First-principles data

r²SCAN+rVV10 run on a shorted capacitor of wurtzite GaN (0001) between Ti-ended TiB2(0001) electrodes, 8 cation planes thick, AlB2-type TiB2 strained to fit the film, abrupt single-domain model, planes counted from the interface that the polarization points away from (remark: not checked against measurements; the electrode is strained by up to 5.2%) finished: out-of-plane polar cation-anion offset in cation plane 1 = 0.63 Å, out-of-plane polar cation-anion offset in cation plane 2 = 0.65 Å, out-of-plane polar cation-anion offset in cation plane 3 = 0.65 Å, out-of-plane polar cation-anion offset in cation plane 4 = 0.65 Å, out-of-plane polar cation-anion offset in cation plane 5 = 0.65 Å, out-of-plane polar cation-anion offset in cation plane 6 = 0.65 Å
PBEsol ΔSCF on r²SCAN+rVV10 geometries run on clean Mo(110) surface, surface Mo atom (bonded to 10 Mo, and to Cl of the adsorbate; level with the adsorbate-free surface's top heavy atom; one of 4 alike) beside the adsorbed product of the step BCl3 → BCl2* + Cl*, θ = 0.89 nm⁻² (remark: its lab check passed, but had no case like this; the product may have lower forms) finished: core-level Mo 3d5/2 binding energy (from the Fermi level, calibrated to one measured line) = 227.73 eV, core-level Mo 3d5/2 binding-energy shift (relative to the substrate's own line) = -0.16 eV
rev-vdW-DF2//r²SCAN+rVV10 run on CO adsorbed at the bare (110) facet of InP, non-dissociative adsorption, θ = 0.68 nm⁻² (remark: the same calculation in r2SCAN+rVV10 missed its lab check) finished: adsorption energy (negative if bound) = -0.32 eV
r²SCAN+rVV10 run on H-Si(111) surface with each top Si atom singly terminated, etch step (*Si)3Si• + SF6(g) → (*Si)3SiF + SF5(g) (the dangling bond taking F from SF6), supercell cross-section 1.15 nm² (remark: this method missed its lab check on barriers; semilocal DFT tends to lower or remove radicals' barriers) finished: activation barrier (from the adsorbed state) = 0.32 eV, transition-state energy (relative to the separated reactants) = 0.14 eV, reverse barrier (from the adsorbed products) = 1.92 eV, overall barrier (largest rise from any state to a later one, desorption included) = 0.32 eV
DFT-r2SCAN run on bcc W(110)–fcc Cu(111) heterointerface (interfacial N, Γ = 7 atoms/nm²), bottom layer named first, 14:18 surface-cell coincidence, residual strain ≤ 1.3%, close-packed rows at 6° to those of the preceding crystal (remark: this method missed its lab check; an idealized interface; a lower structure may exist) finished: work of separation (at the weakest cut) = 1.96 J/m²
r²SCAN+rVV10//rev-vdW-DF2 run on the reaction Ti(C6H6)* → Ti* + C6H6* on Si-terminated C49-TiSi2(021) (axes a < c < b) (remark: the same calculation in rev-vdW-DF2 missed its lab check; only an estimate, as no saddle converged) finished: activation barrier from the adsorbed reactant = 2.30 eV
r²SCAN+rVV10 run on Na-Al co-doped wurtzite ZnO with 8.33% Na and 8.33% Al on the cation sites, σ = 0, single SQS configuration, Zn40Na4Al4O48 (remark: not checked against measurements) finished: longitudinal sound speed along c at open circuit = 6.31 km/s
PBE0-D3(BJ) on r²SCAN+rVV10 geometries run on non-crystalline CaMgSi2O6, reaction Si-O + H2O → Si-OH + H-O of one molecule with one Si-O bond, single site chosen for a low-energy product: bond length 1.91 Å, Si under attack bound to 5 O, departing O bound to 2 Si and 1 Mg with angles of 93° and 138° to that bond (remark: a learned potential made the glass; the highest of 2 saddles) finished: theoretical gap of the cell at Γ (at the transition state) = 6.57 eV
r²SCAN+rVV10 run on α-AlF3(01-12) with one added AlF3 unit, ligand transfer F* + AlCl(CH3)2 → CH3* + AlFCl(CH3), which hands CH3 to the added Al atom (originally bonded to 5 F; already with 2 CH3 in place of as many F), 1.92 nm² cell finished: C-Al distance at the transition state (a bond that the reaction forms) = 2.11 Å, Al-F distance at the transition state (a bond that the reaction forms) = 1.89 Å, Al-C distance at the transition state (a bond that the reaction breaks) = 2.12 Å, lower bound on the transition state's imaginary frequency = 78 cm-1
DFT-r2SCAN run on an O vacancy in amorphous In-Ga-Zn oxide (In:Ga:Zn = 3:2:1), Fermi level at the conduction band minimum, against ½O2 (remark: a learned potential made the glass; not checked against measurements) finished: standard deviation over sites of the formation energy (charge +2) = 0.56 eV
CCSD(T)//ωB97X-D3(BJ) run on gas-phase negative ion formation via e⁻ + ZrFCl3 → ZrFCl2⁻ + Cl (remark: not checked against measurements; a ground state's spin is unsure) finished: thermochemical threshold energy at 0 K = 3.57 eV
DFT-r2SCAN run on cubic In2O3, Sb atom occupying an In lattice site (SbIn), indium site of S6 point symmetry, defect with charge +2 e finished: displacement of Sb from the lattice site = 0.00 Å
r²SCAN-D4//ωB97X-D3(BJ) run on gas-phase ion-pair formation e⁻ + ZrCpCl2 → ZrCpCl⁺ + Cl⁻ + e⁻ (remark: not checked against measurements) finished: thermochemical threshold energy at 0 K = 7.96 eV
DFT-r2SCAN run on cubic diamond (C), substitutional O (OC), in the q = +2 charge state finished: distance from O to C (the 4 nearest C) = 1.67 Å, stretching force constant between O and C (the 4 nearest C) = -6.7 eV/Å²
r²SCAN+rVV10//rev-vdW-DF2 run on RhH(PF3)3(a) → RhH(PF3)2(a) + PF3(a), RhAl(110), Al/Rh termination (remark: this method puts whole depositions too far uphill) finished: reaction energy (each species adsorbed separately) = -0.75 eV
harmonic transition-state theory on r²SCAN+rVV10//rev-vdW-DF2 run on H atom transfer from adsorbed CH3NH to the Si-terminated (112) surface of tetragonal MoSi2, leaving CH3N* (remark: the same calculation in rev-vdW-DF2 missed its lab check on barriers) finished: log10 of the forward rate constant in s⁻¹ (200 °C) = -3.9, log10 of the forward rate constant in s⁻¹ (300 °C) = -1.1, log10 of the forward rate constant in s⁻¹ (400 °C) = 0.8, log10 of the backward rate constant in s⁻¹ (300 °C, per site at unit coverages) = -1.7
DFT-HSE06 run on ordered Hf0.5Zr0.5O2 in P2_1, Y atom occupying a Hf lattice site (YHf), ordered alloy (remark: the host's gap may be too narrow; not checked against measurements) finished: transition level above valence band (+1/-1) = 0.82 eV, transition level below conduction band (+1/-1) = 4.93 eV
PBE0-D3(BJ)//ωB97X-D3(BJ) run on the gas-phase dissociative electron attachment e⁻ + LaH(OMe)2 → LaH(OMe)⁻ + OCH3 (remark: not checked against measurements) finished: thermochemical threshold energy at 0 K = 3.96 eV
B2GP-PLYP-D3(BJ)//ωB97X-D3(BJ) run on gas-phase dissociative ionization e⁻ + GaF3(PMe3) → GaF3 + PMe3⁺ + 2 e⁻ (remark: not checked against measurements) finished: thermochemical threshold energy at 0 K = 9.44 eV
r²SCAN+rVV10 run on free-standing HfO2 slab (parent phase: polar orthorhombic Pca21, orientation: (001), cation layers: 6), polar axis along c, 1×2 supercell (52 Å²) with 2 OH⁻ adsorbed on the positive surface and 2 H⁺ on the negative surface, 2 In substituting for Hf and 1 oxygen vacancy, dopants in the outermost cation layer of the negative polar surface (remark: not checked against measurements) finished: mean effective coordination number of In = 4.9, mean bond length of In = 2.115 Å, mean Bader charge of In = 1.92 e, shortest distance from In to In = 3.68 Å, shortest distance from In to O vacancy = 2.19 Å, mean change in the bond vectors far from the dopants = 0.01 Å
HSE06 on r²SCAN geometries run on AlN in P6_3mc, germanium on the aluminum site at the (10-10) inversion domain boundary (IDB*), in the q = +1 charge state (remark: not checked against measurements) finished: segregation energy (on the site nearest the fault plane, negative if bound) = 0.109 eV, segregation energy (on the lowest site near the fault, negative if bound) = -0.017 eV
DFT-r2SCAN run on TaN in P-6m2, Ti diffusing interstitially finished: Bader charge of Ti (in the lowest state) = 1.19 e, magnetic moment of Ti (in the lowest state) = 0.0 μB, relaxation volume (in the lowest state) = 26.8 Å³, shortest Ti-N distance (in the lowest state) = 1.90 Å, shortest Ti-Ta distance (in the lowest state) = 2.24 Å
r²SCAN with HSE06 band edges run on MgO in Fm-3m, Fe atom occupying a Mg lattice site (FeMg) (remark: less sure for a partly filled d or f shell; an unsure finite-size correction; the carriers may be the host's own; a charge may not be stable; the host's gap may be too narrow; this method missed its lab check) finished: transition level above valence band (+3/+2) = 0.39 eV, transition level below conduction band (+3/+2) = 6.15 eV
transition-state theory on rev-vdW-DF2//r²SCAN+rVV10 run on amorphous Si3N4 with 4.3 NH2 and 4.3 NH per 100 Å² of surface, RuO4 adsorbed on a full inhibitor layer of trichloro(propyl)silane (bound by Si(nPr)Cl3 + H* → SiC3H7Cl2* + HCl; 2.6 per nm²), less one molecule per cell,, 1.16 nm² surface unit cell, gas-phase pressure of 10 Pa (remark: not checked against measurements; one patch of a glass that a learned potential made; the slab has a lower form; with estimated vibrations) finished: log10 of the equilibrium fractional coverage by the intact molecule, ignoring reactions (250 °C) = -8.3
DFT-r2SCAN run on monoclinic HfO2, N atom occupying an O lattice site neighboring a C atom occupying an O lattice site (NO–CO), minimum-energy configuration at every charge state (remark: not checked against measurements) finished: lowest principal value of the elastic dipole (positive if it expands the crystal) (charge +1, Fermi level at the valence band top) = -5.0 eV, middle principal value of the elastic dipole (positive if it expands the crystal) (charge +1, Fermi level at the valence band top) = 2.4 eV, highest principal value of the elastic dipole (positive if it expands the crystal) (charge +1, Fermi level at the valence band top) = 4.5 eV
DFT-r2SCAN run on amorphous InGaZnO4 (a-InGaZnO4), O atom (of a hydroxyl; neighbours Zn at 2.08 Å (which has 4 O), Ga at 2.13 Å (5 O), In at 2.18 Å (5 O); H at 0.974 Å; 0.97 Å from the defect) at interstitial H (charge +1; as a hydroxyl; nearest metals Zn at 2.5 Å, Ga at 2.5 Å, In at 2.6 Å, In at 3.4 Å and In at 3.4 Å) (remark: such values missed their lab check; a learned potential made the glass) finished: quadrupole coupling C_Q of ¹⁷O = -5.82 MHz, field-gradient asymmetry η = 0.49
ωB97X-D3(BJ) run on vapor-phase conversion of IrCl(CO)3 into IrHCl2(CO)3 via HCl oxidative addition finished: activation entropy at 298 K and 1 bar (from separated reactants, singlet path) = -144.0 J/(mol K), zero-point contribution to the activation enthalpy (from separated reactants, singlet path) = 1.3 kJ/mol
rev-vdW-DF2//r²SCAN+rVV10 run on 2×1-reconstructed Ge(001), otherwise H-terminated, reaction SiH3Cl(g) → SiH3* + Cl* (dissociative adsorption) at the two atoms of one dimer (bare Ge and bare Ge), periodic surface cell, 2.56 nm² (remark: not checked against measurements) finished: adsorption energy before reaction (negative if bound) = -0.36 eV, reaction energy (from the separated reactants to the product) = -1.30 eV
PBEsol ΔSCF on r²SCAN+rVV10 geometries run on (101) face of alpha-cristobalite SiO2 carrying 4.9 hydroxyls per square nanometre as single silanols, surface O atom (bonded to H and Si, and to Hf of the adsorbate; level with the adsorbate-free surface's top heavy atom) beside the adsorbed product of the step O-HfCl3* + glycol → O-HfCl2(OCH2CH2OH)* + HCl (earlier: HfCl4 binds at O-H and loses Cl as HCl), θ = 0.61 nm⁻² (remark: its lab check passed, but had no case like this; the product may have lower forms) finished: core-level O 1s binding energy (from the vacuum level of the adsorbate-free surface, calibrated to one measured line) = 539.46 eV, core-level O 1s binding-energy shift (relative to the substrate's own line) = 1.52 eV
transition-state theory on optB88-vdW//r²SCAN+rVV10 run on Cl-terminated Si0.5Ge0.5(100)-(2×1) (one Cl per dimer atom), reaction Cl* + Si2H6 → H* + SiH2(SiH3)Cl, 1.22 nm² surface unit cell, gas-phase pressure of 10 Pa (remark: r2SCAN+rVV10 missed its lab check on sticking probabilities; a lower path may exist; a lower, reacted state exists; one random arrangement of the alloy) finished: log10 of the net rate per site in s⁻¹, ignoring competing reactions (150 °C) = -12.4, log10 of the net rate per site in s⁻¹, ignoring competing reactions (250 °C) = -9.9, log10 of the net rate per site in s⁻¹, ignoring competing reactions (350 °C) = -8.2, log10 of the net rate per site in s⁻¹, ignoring competing reactions (450 °C) = -7.0
r²SCAN with semicore states run on amorphous ternary oxide containing indium and zinc in a mole ratio of 1 to 2, Zn atom (bonded to 5 O at 1.96 to 2.34 Å), pristine, quenched model 2 (remark: such values missed their lab check; a learned potential made the glass) finished: quadrupole coupling C_Q of ⁶⁷Zn = -18.0 MHz
DFT-r2SCAN run on interstitial Cu in amorphous Ta3N5, midgap Fermi level (remark: not checked against measurements; a learned potential made the glass) finished: most stable charge state = 1 e